DFT results

We ran ωB97X-D3(BJ) on gaseous FeCpMe(CO)2 (name: dicarbonyl(cyclopentadienyl)(methyl)iron) and found that its zero point energy (ZPE) is 3.838 eV.
We ran r2SCAN-D4/SMD//B3LYP-D4 on OH⁻-induced splitting of the Ge–N bond in the oxidized germanium nitride surface model GeF3-NH2 under aqueous conditions (3 further explicit waters, etchant at 1 mol/L, associative path) (remark: this method missed its lab check) and found that its activation free energy at 25 °C (largest rise from the reactants or any earlier minimum) is 48.9 kJ/mol and its log10(k_Eyring/s⁻¹) per bond at 25 °C with 1 mol/L etchant is 4.2.
We ran DD-RSH-CAM on Au(As) in monoclinic As2Se3 in C2/m (on the 4i site with 3 Se neighbours at a mean 2.47 Å) (remark: a lower state may be missing; a further charge may be stable; this method missed its lab check) and found that its lowest stable charge state is -2 e.
When the band of the Ti-O stretch of O bonded to two Al and Ti (mixed with the Al-O stretch of O bonded to two Al and Ti; one mode per cell) at the reacting site after the step O-SiMe3* + TiCl4 → O-TiCl3* + SiMe3Cl (earlier: SiMe3(NMe2) binds at O-H and loses NMe2 as HNMe2) on hydroxylated (0001) surface of α-Al2O3 at a bridging OH coverage of 15.3 nm⁻² (1.4 nm² cell) is calculated with GGA-PBEsol (remark: not checked against measurements; the product may have lower forms; rough, from few k-points), the infrared band strength per cell, summed over the two in-plane axes is 150 km/mol.